Calculated properties

[LDA] nickel silicide (Ni₂Si₃) (space group P6₃/mmc), neutral V_Si center (6-fold site), supercell of 40 atoms: density of states N(E) averaged over approximately EF ± 0.4 eV = 0.340 states/eV per atom
[LDA] intermetallic SrMgAg (space group Fmmm): calculated bandgap energy = 0.00 eV
[MS1] potassium niobium arsenide (K₇NbAs₄) (space group Pmn2₁), neutral V_K center (3-fold site), supercell of 24 atoms: total spin magnetic moment of the cell = 0.999 μ_B, maximum site-projected spin moment = 0.148 μ_B
[PBEsol] ClH₄IO₂V (space group Cm) (remark: not the ground state; doubtful): conduction-band effective mass = 1.16 mₑ
[PBEsol] tantalum niobium phosphide (Ta₃NbP₄) (space group Pmm2): density of states N(E) averaged over approximately EF ± 0.4 eV = 0.183 states/eV per atom
[PBEsol] LiTaO3 (space group Cmcm), F substituting for O (next to 2 Li and 1 Ta), 1 in 18: cell parameter a = 6.546 Å, length of lattice vector b = 7.604 Å, cell parameter along the c axis = 5.626 Å, average bond length at the dopant site (3 nearest neighbors) = 2.061 Å, ΔV/V (per-atom volumes) = 0.195 %
[r2SCAN] intermetallic TiV₇ (space group R3̄m), neutral vanadium-on-titanium antisite defect, 32-atom cell, Ti-rich growth conditions: formation energy E_f = -0.37 eV
[MS-PBEl] La9AlSn2 (space group P4/mmm): density of states N(E) averaged over approximately EF ± 0.4 eV = 1.158 states/eV per atom
[PBEsol] Heusler AlFe₂Ti, (110) surface plane, 4.1 Å thick (remark: doubtful): mean nearest-neighbour (NN) spacing = 2.323 Å, height difference between the highest and lowest nuclei in the film = 2.518 Å, minimum interatomic distance = 2.279 Å
[r2SCAN] manganese rhodium silicide (MnRhSi) (space group Pnma): density of states N(E) averaged over approximately EF ± 0.4 eV = 0.301 states/eV per atom, spin polarisation near the Fermi level = -23.11 %, maximum site-projected spin moment = 3.758 μ_B
[PBEsol] hafnium tantalum antimonide (HfTa₄Sb₄) (space group I4/m): density of states N(E) averaged over approximately EF ± 0.4 eV = 0.462 states/eV per atom, energy of mixing ΔE_mix (reference states: Hf₅Sb₄ and Ta₅Sb₄, both in space group I4/m) = 41.06 meV/atom
[PBEsol] MgV4S8 (space group F-43m), P substituting for S (4-fold site), 1 in 32 (remark: doubtful: it includes the strain energy of another functional's geometry): substitution energy = 2.14 eV
[PBEsol] Ba₂MgO₆S (space group Fm3̄m), (110) surface plane, 11.0 Å thick: ionization potential (IP) = 5.02 eV
[PBEsol] high-pressure uranium(VI) oxide, (100) surface plane, 10.4 Å thick: specific surface energy = 0.70 J/m^2
[optB88-vdW] calcium gold tin nitride (Ca₄AuSnN₂) (space group Amm2), (010) surface plane, 3.5 Å thick (remark: doubtful: the cells may differ in a second way, such as a distortion that only some of them made, so their differences needn't come from the stated change): density of states N(E) averaged over approximately EF ± 0.2 eV = 0.449 states/eV per atom
[PET-OMAD-S (machine-learned potential)] CaMgSc2Zn4 (space group R-3m), neutral Sc-on-Zn antisite (next to 3 Ca, 1 Mg, 4 Sc and 6 Zn), 32-atom cell, from the pure elements: formation energy E_f = 1.36 eV